formula  case  theory  remark  log10 kf(200 °C) in s⁻¹  log10 kf(300 °C) in s⁻¹  log10 kf(400 °C) in s⁻¹
reaction Si₂Cl₆* → SiCl₂SiCl₃* + Cl* on Si-terminated NbSi₂(101̄2) precovered with 6.5 CH₃ per nm²  lateral cell area: 1.53 nm²  harmonic transition-state theory on rev-vdW-DF2  this method missed its lab check on clean surfaces' barriers; the surface itself rearranges; the layer rearranges into a higher form than its reference, and a lower one may exist; may include a further rebuilding of the surface; no saddle, and the path may rise further; may be too fast, as any rise to the separated fragments isn't counted  -6.2  -3.2  -1.0